Simulation summary

When a free-standing 2D crystal of antimony is calculated with r²SCAN, the softest optical mode frequency at q = 0 (negative if unstable) is 167.0 cm^-1.
When ordered Mg0.5Zn0.5O (space group #156) (P = 10 GPa) is calculated with GGA-PBEsol, the softest optical mode frequency at q = 0 (negative if unstable) is 129.6 cm^-1, the average high-frequency dielectric constant is 3.716 and the n∞ (orientational average) is 1.928.